Compound	Space group	Functional	Result
Sc2NiSi	P21/m	r2SCAN	specific surface energy of the easiest face in its most favourable termination 1.13 J/m^2; electron work function for the energetically most favorable surface orientation and termination 3.26 eV
Zr6O2N	P-31m	r2SCAN	specific surface energy of the easiest face in its most favourable termination 1.46 J/m^2; electron work function for the energetically most favorable surface orientation and termination 4.06 eV
VMn2NiP2	Pmc21	r2SCAN	specific surface energy of the easiest face in its most favourable termination 1.37 J/m^2; electron work function for the energetically most favorable surface orientation and termination 4.33 eV
Sc5Te4	I4/m	r2SCAN+rVV10	specific surface energy of the easiest face in its most favourable termination 0.50 J/m^2; electron work function for the energetically most favorable surface orientation and termination 3.33 eV
eta-Ti3Zn3O	-	r2SCAN+rVV10	specific surface energy of the easiest face in its most favourable termination 1.87 J/m^2
Hf5MnRu4	P4/mmm, no. 123	r2SCAN	specific surface energy of the easiest face in its most favourable termination 2.15 J/m^2
NaRe3As2	C2/m, no. 12	r2SCAN	specific surface energy of the easiest face in its most favourable termination 0.29 J/m^2; electron work function for the energetically most favorable surface orientation and termination 2.87 eV
ZrRu3C	Pm-3m	r2SCAN	specific surface energy of the easiest face in its most favourable termination 2.34 J/m^2; electron work function for the energetically most favorable surface orientation and termination 5.02 eV
Ta2Mo	I4/mmm	r2SCAN+rVV10	specific surface energy of the easiest face in its most favourable termination 3.01 J/m^2; electron work function for the energetically most favorable surface orientation and termination 4.95 eV
Sc3GaC	Pm-3m	r2SCAN	specific surface energy of the easiest face in its most favourable termination 1.37 J/m^2; electron work function for the energetically most favorable surface orientation and termination 3.24 eV
Hf5N2	C2/c, no. 15	r2SCAN	specific surface energy of the easiest face in its most favourable termination 1.99 J/m^2; electron work function for the energetically most favorable surface orientation and termination 4.09 eV
Sr2Rh5B4	Fmmm, no. 69	r2SCAN	specific surface energy of the easiest face in its most favourable termination 1.18 J/m^2